Calculated properties

## ceria (CeO2) (Fm-3m), Cl on O's site
DD-RSH-CAM results
remark: this charge state isn't settled
nearest-neighbor Cl-Ce distance (charge state +1): 2.64 Å
displacement of Cl from the lattice site in charge state +1: 0.00 Å
nearest-neighbor Cl-Ce distance (charge state 0): 2.62 Å
displacement of Cl from the lattice site in charge state 0: 0.08 Å